Computed values

scalar-relativistic r2SCAN predicts that an isolated neutral Si–Nb atom pair (lowest state found, positive when the dipole vector (− to +) points toward Nb) has a dipole moment at a separation of 1.8 Å of 1.59 D and a dipole moment at a separation of 2 Å of 2.30 D. PBE0-D3(BJ) predicts that gaseous NiCl2(OMe2) has a total dipole moment of 5.31 D, an energy of the highest-lying occupied molecular orbital of -7.93 eV, a calculated ΔE<sub>HOMO</sub>-LUMO of 4.39 eV, a ZPE of 221.7 kJ/mol, a standard molar entropy at 298 K of 424 J/(mol K) and an ω of the strongest IR band (harmonic) of 457 cm⁻¹. ωB97M-V without VV10//ωB97X-D3(BJ) gives gaseous Mo(iPrCp) (name: (isopropylcyclopentadienyl)molybdenum) a total dipole moment of 1.18 D. ωB97M-V without VV10//ωB97X-D3(BJ) gives gaseous Hf(NEtMe)4 (name: tetrakis(ethylmethylamido)hafnium (TEMAH)) a total dipole moment of 0.17 D. scalar-relativistic r2SCAN predicts that an isolated neutral C–Re atom pair (lowest state found, positive when the dipole vector (− to +) points toward Re) has a dipole moment at a separation of 0.5 Å of -1.51 D, a dipole moment at a separation of 0.6 Å of -1.22 D, a dipole moment at a separation of 0.7 Å of -0.79 D, a dipole moment at a separation of 0.8 Å of -2.06 D, a dipole moment at a separation of 0.9 Å of 1.13 D and a dipole moment at a separation of 1 Å of -0.70 D. ωB97X-D3(BJ) gives gaseous TaH((CH3)3CNH)(N(CH3)2)3 a permanent dipole moment of 1.85 D. scalar-relativistic r2SCAN gives an isolated neutral Hg–Tl atom pair (lowest state found, positive when the dipole vector (− to +) points toward Tl) a dipole moment at a separation of 1.6 Å of 0.17 D, a dipole moment at a separation of 1.8 Å of 0.11 D, a dipole moment at a separation of 2 Å of 0.09 D, a dipole moment at a separation of 2.2 Å of 0.10 D, a dipole moment at a separation of 2.4 Å of 0.12 D and a dipole moment at a separation of 2.6 Å of 0.13 D. PBE0-D3(BJ) gives gaseous Se(vinyl)Cl a total dipole moment of 1.62 D, an energy of the highest-lying occupied molecular orbital of -6.51 eV, a calculated ΔE<sub>HOMO</sub>-LUMO of 4.37 eV, a ZPE of 114.2 kJ/mol, a standard molar entropy at 298 K of 318 J/(mol K) and an ω of the strongest IR band (harmonic) of 1664 cm⁻¹. ωB97M-V without VV10//ωB97X-D3(BJ) predicts that gaseous Zn(OtBu) (name: (tert-butoxo)zinc) has a total dipole moment of 1.34 D. ωB97M-V without VV10//ωB97X-D3(BJ) gives gaseous AlH2(OMe) (name: dihydrido(methoxo)aluminium) a total dipole moment of 0.93 D. ωB97M-V without VV10//ωB97X-D3(BJ) predicts that gaseous SiH3I (name: iodosilane) has a total dipole moment of 1.17 D. scalar-relativistic r2SCAN predicts that an isolated pair of neutral Ba and Hg atoms (lowest electronic state found, positive if the Hg end is positive) has a dipole moment at a separation of 0.9 Å of -1.85 D, a dipole moment at a separation of 1 Å of -1.45 D, a dipole moment at a separation of 1.1 Å of -3.74 D, a dipole moment at a separation of 1.2 Å of -5.19 D, a dipole moment at a separation of 1.3 Å of -6.19 D and a dipole moment at a separation of 1.4 Å of -6.91 D. ωB97M-V without VV10//ωB97X-D3(BJ) predicts that gaseous FeCp (name: (cyclopentadienyl)iron) (remark: a ground state's spin is unsure) has a total dipole moment of 0.73 D. ωB97M-V without VV10//ωB97X-D3(BJ) gives gaseous SiClBrI (name: bromochloroiodosilyl radical) a total dipole moment of 0.55 D. ωB97M-V without VV10//ωB97X-D3(BJ) predicts that gaseous SiH3(NSi2H6) (name: trisilylamine (TSA)) has a total dipole moment of 0.00 D. PBE0-D3(BJ) gives gaseous AsH2I a total dipole moment of 1.62 D, an energy of the highest-lying occupied molecular orbital of -7.25 eV, a calculated ΔE<sub>HOMO</sub>-LUMO of 5.21 eV, a ZPE of 41.7 kJ/mol, a standard molar entropy at 298 K of 289 J/(mol K) and an ω of the strongest IR band (harmonic) of 2185 cm⁻¹. scalar-relativistic r2SCAN gives an isolated neutral B–N atom pair (lowest state found, positive when the dipole vector (− to +) points toward N) a dipole moment at a separation of 0.05 Å of 0.15 D, a dipole moment at a separation of 0.07 Å of 0.22 D, a dipole moment at a separation of 0.1 Å of 0.07 D, a dipole moment at a separation of 0.125 Å of -0.86 D, a dipole moment at a separation of 0.15 Å of 0.94 D and a dipole moment at a separation of 0.2 Å of 2.52 D. PBE0-D3(BJ) gives gaseous Mg(hmds)2 (hmds: bis(trimethylsilyl)amido) a total dipole moment of 0.43 D, an energy of the highest-lying occupied molecular orbital of -6.63 eV, a calculated ΔE<sub>HOMO</sub>-LUMO of 6.06 eV, a ZPE of 1194.1 kJ/mol, a standard molar entropy at 298 K of 901 J/(mol K) and an ω of the strongest IR band (harmonic) of 1083 cm⁻¹. scalar-relativistic r2SCAN predicts that an isolated neutral Se–Sn atom pair (lowest state found, positive when the dipole vector (− to +) points toward Sn) has a dipole moment at a separation of 0.3 Å of -1.43 D, a dipole moment at a separation of 0.35 Å of -2.00 D, a dipole moment at a separation of 0.4 Å of 3.70 D, a dipole moment at a separation of 0.45 Å of -1.33 D, a dipole moment at a separation of 0.5 Å of -3.72 D and a dipole moment at a separation of 0.6 Å of -1.02 D. ωB97X-D3(BJ) predicts that gaseous MoH(OSi(CH3)(OSiH3)2)(CO)5 has a permanent dipole moment of 2.01 D. rev-vdW-DF2 gives gaseous C9H27B3N6 (SMILES CN(C)B1N(C)B(N(C)C)N(C)B(N(C)C)N1C) (from the crystal with space group P-1, 2 formula units per primitive cell) a total dipole moment of 0.76 D and a mean bond length ⟨d(B–N)⟩ of 1.451 angstrom. scalar-relativistic r2SCAN predicts that an isolated neutral Cu–Lu atom pair (lowest state found, positive when the dipole vector (− to +) points toward Lu) has a dipole moment at a separation of 0.8 Å of 4.00 D, a dipole moment at a separation of 0.9 Å of 4.06 D, a dipole moment at a separation of 1 Å of 4.18 D, a dipole moment at a separation of 1.1 Å of 4.25 D, a dipole moment at a separation of 1.2 Å of 4.23 D and a dipole moment at a separation of 1.3 Å of 4.22 D. rev-vdW-DF2 gives gaseous C2H6Cl3NOSi (SMILES CN(C)O[Si](Cl)(Cl)Cl) (from the crystal with space group P21/c, 8 formula units per primitive cell) a total dipole moment of 2.95 D, a mean bond length ⟨d(Si–Cl)⟩ of 2.041 angstrom and a mean bond length ⟨d(Si–O)⟩ of 1.652 angstrom. rev-vdW-DF2 predicts that gaseous Ta(C2H6Te)Cl5 (C2H6Te has SMILES C[Te]C) (from the crystal with space group Cmc21, 2 formula units per primitive cell) has a total dipole moment of 4.95 D, a lowest ω<sub>harm</sub> of 35 cm⁻¹, a mean bond length ⟨d(Ta–Cl)⟩ of 2.331 angstrom and a mean bond length ⟨d(Ta–Te)⟩ of 3.027 angstrom.